Calculated properties

We ran r²SCAN on TiSiO4 (titanium orthosilicate) [Cmmm] ([010]–[001] shear strain: +1.5%) and found that its mean distance to the nearest neighbour is 1.818 Å, its shortest distance from O to its first shell of neighbours is 1.799 Å and its longest distance from O to its first shell of neighbours is 1.997 Å. We ran r²SCAN on C1 N1 V2 W4 [P-3m1] (at the lattice parameters of Ti4V2CN) and found that its mean distance to the nearest neighbour is 2.290 Å and its mean distance from the W site to its 3 nearest neighbours is 2.129 Å. We ran r²SCAN on Br1 Hf1 I5 Rb2 [I4mm] (at the lattice parameters of Cs2HfBrI5) and found that its mean distance to the nearest neighbour is 3.079 Å and its mean distance from the Rb site to its 12 nearest neighbours is 4.139 Å. We ran r²SCAN on SrHfO3 (strontium hafnate) [Cmcm] (at the lattice parameters of SrPtO3) and found that its mean distance to the nearest neighbour is 2.130 Å and its mean distance from the Hf site to its 6 nearest neighbours is 2.075 Å. We ran GGA-PBEsol on SnGe3S2Se2 [R3m] (-1.5% biaxial strain in the (0001) plane, other dimensions held) and found that its mean distance to the nearest neighbour is 2.649 Å, its shortest distance from Se to its first shell of neighbours is 2.652 Å and its longest distance from Se to its first shell of neighbours is 2.878 Å. We ran GGA-PBEsol on ordered PtGe0.5Si0.5 [Cm] (at the lattice parameters of Sn2GeSi) and found that its mean distance to the nearest neighbour is 2.377 Å and its mean distance from the Pt site to its 8 nearest neighbours is 3.042 Å. We ran r²SCAN on Ag2 Se4 Si1 Zn1 [I-42m] (at the lattice parameters of Ag2ZnSiS4) and found that its mean distance to the nearest neighbour is 2.308 Å and its mean distance from the Se site to its 4 nearest neighbours is 2.395 Å. When Rb2PtBr6 (rubidium hexabromoplatinate) [Fm-3m] (at the lattice parameters of Rb2PtCl6) is calculated with GGA-PBEsol, the mean distance to the nearest neighbour is 2.685 Å and the mean distance from the Br site to its first shell of neighbours is 2.454 Å.